Calculated properties

| crystal | symmetry | system | theory | DOS within ~0.4 eV of E_F [states/eV per atom] |
|---|---|---|---|---|
| AuNi₅Se₈ | I4̄m2 | Te substituting for Se (next to 1 Au and 3 Ni), 1 in 16 | rev-vdW-DF2 | 0.634 |